triclinic Zr15N16(13-1) surface [P-1, no. 2] by r2SCAN meta-GGA (remark: on (13−1), O next to Zr, H to N) => H2O dissociated-state energy with the fragments next to each other (r2SCAN meta-GGA) -1.83 eV
spinel MnCr2S4 [Fd-3m], (111) surface by r2SCAN meta-GGA (remark: on (111), O next to Cr, H to S) => H2O dissociated-state energy with the fragments next to each other (r2SCAN meta-GGA) -0.97 eV
HfPd5 [Cmmm], (131) surface by r2SCAN meta-GGA (remark: on (131), O next to Hf, H to Pd) => H2O dissociated-state energy with the fragments next to each other (r2SCAN meta-GGA) -1.78 eV
monoclinic Na3ZnSb3(20-1) surface [C2/m, no. 12] by r2SCAN meta-GGA (remark: on (20−1), O next to Na and Zn, H to Sb) => H2O dissociated-state energy with the fragments next to each other (r2SCAN meta-GGA) -0.22 eV
orthorhombic Ti3NiN(130) surface [Cmcm, no. 63] by r2SCAN meta-GGA (remark: on (130), O next to Ti, H to Ni and Ti) => H2O dissociated-state energy with the fragments next to each other (r2SCAN meta-GGA) -3.36 eV
hexagonal CaCu2Zn3(10-10) surface [P6/mmm, no. 191] by r2SCAN meta-GGA (remark: on the CaZn side of (10−10), O next to Ca and Zn, H to Zn) => H2O dissociated-state energy with the fragments next to each other (r2SCAN meta-GGA) -2.10 eV
orthorhombic CaCu2Si(101) surface [Pnma, no. 62] by r2SCAN meta-GGA (remark: on (101), O next to Ca, H to Si) => H2O dissociated-state energy with the fragments next to each other (r2SCAN meta-GGA) -1.33 eV
cubic Nb6GaSn(100) surface [Pm-3, no. 200] by r2SCAN meta-GGA (remark: on the Nb side of (100), next to Nb) => H2O dissociated-state energy with the fragments next to each other (r2SCAN meta-GGA) -2.39 eV
monoclinic Zr5N2(112) surface [C2/c, no. 15] by r2SCAN meta-GGA (remark: on (112), next to Zr) => H2O dissociated-state energy with the fragments next to each other (r2SCAN meta-GGA) -3.43 eV
monoclinic Rh7Sn3(11-2) surface [C2/m, no. 12] by r2SCAN meta-GGA (remark: on (11−2), O next to Rh and Sn, H to Rh) => H2O dissociated-state energy with the fragments next to each other (r2SCAN meta-GGA) 0.15 eV
rhombohedral TiNbC2(01-18) surface [R-3m, no. 166] by r2SCAN meta-GGA (remark: on (01−18), O next to Ti, H to C) => H2O dissociated-state energy with the fragments next to each other (r2SCAN meta-GGA) -0.62 eV
monoclinic Hf8C4N3(010) surface [C2/m, no. 12] by r2SCAN meta-GGA (remark: on the Hf2CN side of (010), O next to Hf, H to C) => H2O dissociated-state energy with the fragments next to each other (r2SCAN meta-GGA) -1.82 eV
monoclinic La4Co2Sn5(20-1) surface [C2/m, no. 12] by r2SCAN meta-GGA (remark: on (20−1), O next to La, H to Co and La) => H2O dissociated-state energy with the fragments next to each other (r2SCAN meta-GGA) -2.37 eV
rhombohedral YZrN2(10-14) surface [R-3m, no. 166] by r2SCAN meta-GGA (remark: on (10−14), O next to Zr, H to N) => H2O dissociated-state energy with the fragments next to each other (r2SCAN meta-GGA) -1.14 eV
monoclinic La4YTe7(001) surface [C2/m, no. 12] by r2SCAN meta-GGA (remark: on the second side of (001), O next to La, H to Te) => H2O dissociated-state energy with the fragments next to each other (r2SCAN meta-GGA) -1.06 eV
MgCu2 [Fd-3m], (111) surface by r2SCAN meta-GGA (remark: on the Mg side of (111), next to Cu and Mg) => H2O dissociated-state energy with the fragments next to each other (r2SCAN meta-GGA) -1.78 eV
orthorhombic Hf2NbIn(110) surface [Cmcm, no. 63] by r2SCAN meta-GGA (remark: on (110), O next to Hf, H to Hf and Nb) => H2O dissociated-state energy with the fragments next to each other (r2SCAN meta-GGA) -2.80 eV
α-BaZn2As2(001) surface by r2SCAN meta-GGA (remark: on (001), O next to Ba and Zn, H to As) => H2O dissociated-state energy with the fragments next to each other (r2SCAN meta-GGA) -1.43 eV
orthorhombic Gd2Al3(331) surface [Fdd2, no. 43] by r2SCAN meta-GGA (remark: on the second side of (331), O next to Gd, H to Al and Gd) => H2O dissociated-state energy with the fragments next to each other (r2SCAN meta-GGA) -2.84 eV
TiAl3-type Pd3In(112) surface [I4/mmm, no. 139] by r2SCAN meta-GGA (remark: on (112), O next to In and Pd, H to Pd) => H2O dissociated-state energy with the fragments next to each other (r2SCAN meta-GGA) -0.21 eV
Fe6Ge5 [C2/m], (021) surface by r2SCAN meta-GGA (remark: on (021), next to Fe and Ge) => H2O dissociated-state energy with the fragments next to each other (r2SCAN meta-GGA) -0.38 eV
rock-salt ZrN [Fm-3m], (100) surface by r2SCAN meta-GGA (remark: on (100), O next to Zr, H to N) => H2O dissociated-state energy with the fragments next to each other (r2SCAN meta-GGA) -0.83 eV
tetragonal LaRu4B4(130) surface [P42/n, no. 86] by r2SCAN meta-GGA (remark: on (130), next to La and Ru) => H2O dissociated-state energy with the fragments next to each other (r2SCAN meta-GGA) -2.53 eV
LiCu7 [Fm-3m], (111) surface by r2SCAN meta-GGA (remark: on the LiCu3 side of (111), O next to Cu and Li, H to Cu) => H2O dissociated-state energy with the fragments next to each other (r2SCAN meta-GGA) -0.85 eV
orthorhombic CaAg(010) surface [Cmcm, no. 63] by r2SCAN meta-GGA (remark: on (010), O next to Ca, H to Ag and Ca) => H2O dissociated-state energy with the fragments next to each other (r2SCAN meta-GGA) -2.19 eV
orthorhombic ScCoSn(101) surface [Pnma, no. 62] by r2SCAN meta-GGA (remark: on (101), next to Co and Sc) => H2O dissociated-state energy with the fragments next to each other (r2SCAN meta-GGA) -2.00 eV
monoclinic Hf5ZrN5(010) surface [C2/m, no. 12] by r2SCAN meta-GGA (remark: on (010), next to Hf) => H2O dissociated-state energy with the fragments next to each other (r2SCAN meta-GGA) -2.93 eV
Ca3Au4Ga4 [Immm], (121) surface by r2SCAN meta-GGA (remark: on (121), O next to Ca, H to Au and Ca) => H2O dissociated-state energy with the fragments next to each other (r2SCAN meta-GGA) -1.31 eV
Ti2SiC MAX phase(10-10) surface by r2SCAN meta-GGA (remark: on (10−10), O next to Ti, H to C) => H2O dissociated-state energy with the fragments next to each other (r2SCAN meta-GGA) -1.42 eV
tetragonal ScHf2Sb(110) surface [I-4, no. 82] by r2SCAN meta-GGA (remark: on (110), next to Hf and Sc) => H2O dissociated-state energy with the fragments next to each other (r2SCAN meta-GGA) -3.92 eV
hexagonal BaSn3(10-10) surface [P63/mmc, no. 194] by r2SCAN meta-GGA (remark: on (10−10), next to Ba and Sn) => H2O dissociated-state energy with the fragments next to each other (r2SCAN meta-GGA) -0.07 eV
tetragonal Hf4TiN4(001) surface [I4/m, no. 87] by r2SCAN meta-GGA (remark: on (001), O next to Hf, H to N) => H2O dissociated-state energy with the fragments next to each other (r2SCAN meta-GGA) -0.52 eV